Task: estimate the r²SCAN result for an O atom (bonded to 3 In and 1 Zn at 2.02 to 2.19 Å) in amorphous InGaZnO4 of low density (5.53 g/cm³) (defect-free, quenched sample 2) (remark: such values missed their lab check; a learned potential made the glass).
Answer: C_Q(¹⁷O) -2.25 MHz and ηQ 0.75